| Crystal | Symmetry | Case | Theory | Remark | Result |
|---|---|---|---|---|---|
| Ga2SiSe | I-42d, no. 122 | Se_Ga, in the growth that favours it most | r2SCAN with HSE06 band edges | - | formation energy with the Fermi level at midgap 2.30 eV |
| YMgAlSe4 | Imma, no. 74 | vanadium substituting for Mg, in the growth that favours it most | r2SCAN+rVV10 with HSE06 band edges | further charges may be stable | formation energy at the VBM for charge state +3 -0.08 eV; formation energy at the VBM for charge state +2 -0.87 eV; formation energy at the VBM for charge state +1 -0.80 eV; formation energy at the VBM for charge state 0 0.00 eV |